Simulation summary

Formula  Case  Method  Remark  Result
corundum (aluminum(III) oxide)  Ca_Al defect, charge +2, spin 3/2, about C3 symmetry, nucleus: O with 3 Al at 1.87 to 1.95 Å, 1 O at 2.14 Å and 1 Ca at 2.16 Å, 2.14 Å from the atom with the most spin, mean of 3 alike  HSE06 hybrid DFT  the ground state is unsure  ¹⁷O hyperfine coupling (A_xx + A_yy + A_zz)/3 -21.4 MHz; uniaxial hyperfine constant b of the oxygen-17 nucleus (A∥ = a + 2b) -24.7 MHz; C_Q(¹⁷O) -7.12 MHz; EFG asymmetry (V_xx − V_yy)/V_zz 0.27; Voronoi atomic spin population ρ 0.445 electrons; PAW-sphere s spin population of the atom 0.011 electrons
Rh(Me-amd)(CO)2 adsorbed on Rh(111) precovered with 6.4 CH3 per nm²  1.57 nm² cell, Me-amd: N,N'-dimethylacetamidinate  r2SCAN+rVV10//rev-vdW-DF2  the same calculation in rev-vdW-DF2 missed its lab check on clean surfaces; a ligand is bound by another atom than usual; the slab's lower magnetic state isn't used  adsorption energy penalty vs. the clean surface (positive = weaker binding) 1.25 eV